Simulation summary

V_O with added N near the a-HfO2/a-In3GaZn2O8 interface, 6.4 angstroms inside the In3GaZn2O8 (amorphous) from interface 1 | HSE06 (remark: one site in one model; the defect moves or rebonds away from this site; includes a wider rearrangement of the stack; its depth differs with its charge; this method missed its lab check) | ε(+5/+4) − E_VBM, a-In3GaZn2O8 1.07 eV